First-principles data

formula, system, functional, remark, Fermi level position above the In0.5Ga0.5As VBM where the stable charge state changes between +2 and +1 [eV]
V_O–2H complex near the Al2O3/In0.5Ga0.5As(110) interface, "0.3 Å into the amorphous Al2O3 from interface 1, the upper (110) face of In0.5Ga0.5As against Al2O3", r2SCAN meta-GGA, one site in one model; one charge is only metastable; includes a wider rearrangement of the stack; the same calculation in HSE06 missed its lab check, 1.69